DFT results

When tetragonal AlInSb₂ (space group P4̄m2) is calculated with HSE06, the calculated band gap is 1.15 eV.